formula & symmetry & system & functional & remark & result \\
\hline
single Pd-for-Si substitution 0.6 Å under the mixed Co–Si termination of CoSi(100) & - & - & r2SCAN+rVV10 on rescaled rev-vdW-DF2 geometries & the same calculation in rev-vdW-DF2 missed its lab check on pure metals; the slab may have a lower magnetic state; the clean slab may be magnetic & Pd-for-Si substitution energy vs. solid palladium and silicon 1.87 eV \\
amorphous ternary oxide containing gallium and zinc in a mole ratio of 1 to 5 & - & O atom (bonded to 4 Zn; 3.71 Å from the defect) at interstitial H (charge +1; as a hydroxyl; nearest metals Zn at 2.5 Å, Zn at 2.6 Å, Zn at 2.6 Å, Zn at 2.7 Å and Zn at 2.7 Å) & DFT-r2SCAN & such values missed their lab check; a learned potential made the glass; includes a lasting rearrangement of the glass; the sign means little, as η is near 1 & ¹⁷O quadrupole coupling constant (C_Q) -1.46 MHz; EFG asymmetry parameter η 0.99 \\
La,Mo-codoped polar orthorhombic ZrO$_{2}$ (Pca2₁) with 6.25% La and 3.12% Mo on the cation sites & - & stress-free, one quasi-random Zr29La2MoO64 cell, uniform polarization reversal through the tetragonal structure & DFT-r2SCAN & the same calculation in r2SCAN+rVV10 missed its lab check; real films switch at far lower fields & intrinsic E$_{c}$ from the steepest slope of the path (forward) 7.0 MV/cm; homogeneous-switching coercive field from the path's steepest slope, backward 7.4 MV/cm \\
near-interfacial oxygen vacancy in the HfO$_{2}$/GaN(0001) system & - & 1.5 Å into the amorphous HfO2 from interface 2, the N face, (000-1), of GaN against HfO2, at a site bonded to 3 Hf & DFT-HSE06 & one site in one model; this method missed its lab check & Fermi contact coupling of 177Hf at the atom carrying the most spin, charge state +1 124.5 MHz \\
amorphous Ga$_{2}$O$_{3}$ (a-Ga$_{2}$O$_{3}$) & - & O atom (bonded to 3 Ga; 2.85 Å from the defect) at an O vacancy (charge 0; the missing O was bonded to 3 Ga; nearest metals Ga at 1.6 Å, Ga at 1.8 Å, Ga at 2.1 Å, Ga at 3.1 Å and Ga at 3.3 Å) & DFT-r2SCAN & such values missed their lab check; a learned potential made the glass & ¹⁷O quadrupole coupling constant (C_Q) 4.37 MHz; EFG asymmetry parameter η 0.71 \\
H_i in a-In-Ga-Zn-O (In:Ga:Zn = 2:1:1) & - & mean over 6 sites with 2 In around the site & DFT-HSE06 & a learned potential made the glass; not checked against measurements; in r2SCAN it would probably ionise first at some sites & minimum one-step diffusion barrier for H hopping between metal neighbors in the -1 charge state 0.66 eV \\
amorphous InGaZnO4 (cooled at 270 K/ps) & - & O atom (bonded to 2 In and 2 Ga; to 2 In, 1 Ga and 1 Zn without the defect; 3.94 Å from the defect) at an O vacancy with one H 3.0 Å away (charge -1; as H on metal; the missing O was bonded to 1 In, 1 Ga and 1 Zn; the metals nearest to the vacant site are Zn at 1.6 Å, In at 2.0 Å, Ga at 2.5 Å, Zn at 3.1 Å and Zn at 3.5 Å) & DFT-r2SCAN & not checked against measurements; a learned potential made the glass; it may ionize in a larger cell; metals trap two of the electrons, and in HSE06 such forms are almost never as stable as charge +1; includes a lasting rearrangement of the glass; without the cell's charged background, about 0.2 eV higher per unit of positive charge; with the core hole its sign may differ & initial-state ΔBE(O 1s) vs. the O mean in the defect-free film 0.01 eV; initial-state contribution to the O 1s binding energy shift, referenced to the same atom with no defect present 0.34 eV \\
additional nickel atom in the amorphous Y$_{2}$O$_{3}$ matrix & - & mean over cells' lowest sites & PBEsol on r2SCAN geometries & not checked against measurements; a learned potential made the glass; an electronic state is unsure & (3+/2+) thermodynamic transition level above the valence band edge 0.24 eV; (2+/+) thermodynamic transition level above the valence band edge 1.40 eV \\
N_O near the a-HfO$_{2}$/a-InGaZn$_{4}$O$_{7}$ interface & - & 5.5 Å into the amorphous HfO2 from interface 2, at a site bonded to 4 Hf & DFT-HSE06 & one site in one model; a metastable level; this method missed its lab check & thermodynamic transition level ε(0/-1) relative to the valence band maximum of amorphous InGaZn$_{4}$O$_{7}$ 1.58 eV; depth of the (0/-1) defect level below the conduction band edge of amorphous InGaZn$_{4}$O$_{7}$ 0.90 eV; thermodynamic transition level ε(0/-1) relative to the valence band maximum of amorphous HfO$_{2}$ 1.44 eV; depth of the (0/-1) defect level below the conduction band edge of amorphous HfO$_{2}$ 4.12 eV \\
bare NiSi (010) substrate (Pnma axes, b < a, c) & - & O atom (bonded to C and Ti, and to Ni of the surface) of intact adsorbed Ti(OiPr)4, coverage 0.44 per nm² & RPBE ΔSCF on r2SCAN+rVV10 geometries & its lab check passed, but had no case like this; the thin slab distorts; the surface is metastable, as it has a lower form; partly dissociated, with a bond stretched by over 18% & E$_{B}$(O 1s) (E$_{F}$ = 0, calibrated to one experimental line) 531.38 eV \\
wurtzite ZnO & #186 & aluminum substitutional on zinc complexed with a tin substitutional on zinc, charge +1, Cs symmetry, local vibrational mode: the 7th highest of 7, in a phonon gap & DFT-r2SCAN & its lab check passed, but had no case like this; the structure may be metastable in r2SCAN & vibrational frequency in the harmonic approximation 309 cm⁻¹; harmonic vibrational frequency with ¹⁸O substituted for ¹⁶O at an O site 1.79 Å from the defect Al atom 305 cm⁻¹ \\
dried amorphous SiO2, with strained, exposed Si and 1.4 free OH per nm² & - & C atom (in C4H13N2Si; bonded to 3 H and N; one of 4 alike) of reacted SiH(NMe2)3 (split into C4H13N2Si (on O) and C2H6N (on Si)), coverage 0.69 per nm² & HSE06 ΔSCF on r2SCAN+rVV10 geometries & not checked against measurements; one small patch, and a learned potential made the glass; the surface is metastable, as it has a lower form; other products may be lower & ΔBE(C 1s) vs. C bonded to 3 H and N in SiH(NMe2)3(g) 0.21 eV \\